## RhPdFeGe (space group F4̄3m, #216)
hybrid DFT (HSE06) results
remark: doubtful: the run may have ended in a false, metastable or unconverged electronic or spin state; without LO-TO splitting
highest Γ-point phonon frequency: 219 cm-1

## PtSnS₄ (space group P3̄m1, #164)
PET-OMat-S+D3(BJ) (machine-learned potential) results
remark: without LO-TO splitting
highest Γ-point phonon frequency: 348 cm-1

## CuRuP (space group F4̄3m, #216)
PET-OMAD-S (machine-learned potential) results
remark: without LO-TO splitting
highest Γ-point phonon frequency: 375 cm-1

## WGe₂ (tungsten digermanide) (space group I4/mmm, #139)
DFT (LDA) results
remark: without LO-TO splitting
highest Γ-point phonon frequency: 275 cm-1